Calculated properties

1. an O vacancy near the interface of amorphous HfO2 on amorphous InGa3Zn2O8, 3.0 Å into the amorphous HfO2 from interface 2, at a site bonded to 3 Hf: HSE06 (remark: one site in one model; one charge is only metastable; not converged with the cell's size; a lower structure may be missing; this method missed its lab check) ε(+2/0) − E_VBM, a-HfO2 3.83 eV, separation between the amorphous HfO2 conduction-band edge and the +2/0 trap level, E_C − E_t 1.72 eV
2. H_i point defect near the interface of a-HfO2 on a-SiO2, host a-HfO2, depth from interface 2: 4.0 Å, bonded neighbors: 1 O at q = +1, 3 Hf at q = -1: r²SCAN (remark: one site in one model; a metastable level in HSE06; the H stays a proton, with its electrons on the stack's own atoms; not converged with the cell's size; its depth differs with its charge; the same calculation in HSE06 missed its lab check) ε(0/-1) − E_VBM, a-HfO2 2.19 eV